Within r²SCAN, B2Ru5Zr3 (P4/mbm, no. 127) is found to have a reflectivity at 450 nm of 56 %, a reflectivity at 550 nm of 53 %, a reflectivity at 633 nm of 50 % and a reflectivity at 650 nm of 49 %.

Bi2CdCoO6 (P1, no. 1) was studied in HSE06, where its computed energy gap equals 1.82 eV.

Within r²SCAN, ZrGe2O6 (C2/c) is found to have a principal component of the electric field gradient at the zirconium site of -5.38 ×10²¹ V/m², a zirconium electric field gradient (EFG) asymmetry parameter of 0.67, an abs(C_Q) for Zr of 22.9 MHz, a highest zero-field quadrupole resonance frequency of the Zr nuclei of 6.39 MHz, a principal component of the electric field gradient at the germanium site of 4.68 ×10²¹ V/m² and a germanium electric field gradient (EFG) asymmetry parameter of 0.31.

Rb2S2SnTe (C2/m, no. 12) was studied in r2SCAN+rVV10, where its number of 4p electrons per rubidium atom in filled states equals 6.0, its centroid of the occupied Rb 4p PDOS (E_VBM = 0) equals -10.54 eV, its number of 5s electrons per tin atom in filled states equals 1.2, its centroid of the occupied Sn 5s PDOS (E_VBM = 0) equals -7.98 eV, its number of 5p electrons per tin atom in filled states equals 2.1 and its number of 5s electrons per tellurium atom in filled states equals 1.8.

Within r²SCAN, Cl2F4HfK2 (C2/m, no. 12) is found to have an average QTAIM atomic volume of K of 20.5 Å3, an average QTAIM atomic volume of Hf of 10.3 Å3, an average QTAIM atomic volume of Cl of 32.8 Å3 and an average QTAIM atomic volume of F of 16.8 Å3.

Ti6PtAs2 (P-62m) was studied in r²SCAN, where its position of the reflectivity dip equals 460 nm and its dip reflectance equals 49 %.

Ba6PI3Br2 (C2/m) was studied in r2SCAN+rVV10, where its average QTAIM charge of Ba equals 1.18 e, its average QTAIM charge of P equals -2.12 e, its average QTAIM charge of I equals -0.98 e and its average QTAIM charge of Br equals -1.02 e.

Within r²SCAN, Ag4MgSc (C2/m, no. 12) is found to have a real relative permittivity (n² − k²) at 633 nm of -4.3 and an Im(ε) at 633 nm of 13.

Ce5Li5N12Si4 (P-4b2, no. 117) was studied in r²SCAN, where its density of states effective mass for electrons equals 3.2 m_0, its conduction band effective density of states N_c at 300 K equals 1.4e+20 cm⁻³, its energy offset of the next same-spin conduction band equals 0.00 eV, its separation between E_c↑ and E_c↓ equals 0.24 eV, its density of states effective mass of holes equals 20 m_0 and its valence-band effective DOS at 300 K equals 2.3e+21 cm⁻³.

Within r²SCAN, CoNiTi6 (I4/mmm, no. 139) is found to have a net magnetic moment μ of 0.00 μB/atom.

Within r²SCAN, AgCd2ZnF8 (P-1) is found to have a formation energy from the elements of -2.18 eV atom⁻¹.

Pd2PtTi2 (Cmcm, no. 63) was studied in r²SCAN, where its minimum Ti–Pd interatomic distance equals 2.63 Å and its minimum Ti–Pt interatomic distance equals 2.69 Å.

Within r²SCAN, ScRh3Ga2 (Cmmm) is found to have a C44 of 92.5 GPa, a C55 of 81.7 GPa and a C66 of 104 GPa.

Ti2NiSi2 (P4/mbm) was studied in HSE06, where its computed energy gap equals 0.00 eV.

AsSe3Si (R-3, no. 148) was studied in r2SCAN+rVV10, where its energy spacing of the two uppermost valence bands equals 1.03 eV.

Within r²SCAN, Ca2Ga2Rh5Sn (P4/mbm, no. 127) is found to have a resistivity–mean free path product along the worst axis of 38.4 ×10⁻¹⁶ Ω m².

Within r²SCAN, Ru3Ta4V (P4/mmm, no. 123) is found to have an incompressibility of 260 GPa.

Al3CoSn2Zr3 (P-62m, no. 189) was studied in r²SCAN, where its C11 equals 174 GPa, its C12 equals 81.8 GPa, its C13 equals 71.0 GPa, its C33 equals 202 GPa and its C44 equals 88.5 GPa.

Within r2SCAN+rVV10, C13H17BrO3 (P2_1, no. 4) is found to have a computed energy gap of 3.27 eV.

Ag3MgSn2 (Cmcm, no. 63) was studied in r²SCAN, where its real relative permittivity (n² − k²) at 633 nm equals -21 and its Im(ε) at 633 nm equals 22.

Within r²SCAN, KO6OsY2 (P2_1/c, no. 14) is found to have a size of the spin moment per osmium atom with spin-orbit interaction included of 1.32 Bohr magnetons.

Au4CeZn2 (I4/mmm, no. 139) was studied in r²SCAN, where its maximum spin moment within an atomic sphere equals 0.92 Bohr magnetons.

La2YAlO (P4/mmm) was studied in r²SCAN, where its unscreened Drude plasma energy equals 3.74 eV, its lowest-energy plasmon equals 8.68 eV, its Q_LSP (−ε′/ε″) at 633 nm equals 0.44, its percentage of solar radiation absorbed by an opaque slab equals 42 %, its daylight transmission at 10 nm thickness equals 28 % and its hyperbolic bandwidth equals 0.00 eV.

Within r2SCAN+U, FFeO4Sr3 (I4/mcm, no. 140) is found to have a hole effective mass in the ab plane of 16 m_0 and a c-axis hole mass m_h,c of 5.8 m_0.

Within r²SCAN, SrPt2GeSi (P4/nmm) is found to have a resistivity–mean free path product along the worst axis of 89.2 ×10⁻¹⁶ Ω m².

Within r²SCAN, MoZn13 (C2/m, no. 12) is found to have a DOS at E_F of 0.22 per eV per atom.

MgRh2CuB (P4/mmm) was studied in r²SCAN, where its reflectivity at 450 nm equals 52 %, its reflectivity at 550 nm equals 49 %, its reflectivity at 633 nm equals 54 % and its reflectivity at 650 nm equals 54 %.

CrKP2S2Se5 (C2, no. 5) was studied in r2SCAN+rVV10, where its effective hole mass m_h parallel to [101] equals 0.70 m_0, its hole effective mass along b equals 20 m_0 and its effective mass of holes in a direction inclined at 17° to [10−1] equals 48 m_0.

Experimentally, CsSb (P212121) has a band gap of 0.8 eV. beta-CsSb (P21/c) was studied in r2SCAN+rVV10, where its computed smallest valence-to-conduction band separation at the same k-point equals 0.76 eV and its computed energy gap including spin-orbit interaction equals 0.73 eV.

Al2B2O7Ra (R32, no. 155) was studied in r²SCAN, where its average QTAIM atomic volume of Ra equals 27.5 Å3, its average QTAIM atomic volume of Al equals 3.5 Å3, its average QTAIM atomic volume of B equals 1.6 Å3 and its average QTAIM atomic volume of O equals 18.4 Å3.

Within HSE06, NiRh2Te2 (Ibam, no. 72) is found to have a computed energy gap including spin-orbit interaction of 0.00 eV.

Within r²SCAN, YPdBC (P4/nmm) is found to have an interband imaginary permittivity ε″ at 0.5 eV of 6.7, an interband imaginary permittivity ε″ at 0.75 eV of 7.5, an interband imaginary permittivity ε″ at 1 eV of 9.8, an interband imaginary permittivity ε″ at 1.25 eV of 13, an interband imaginary permittivity ε″ at 1.5 eV of 12 and an interband imaginary permittivity ε″ at 2 eV of 14.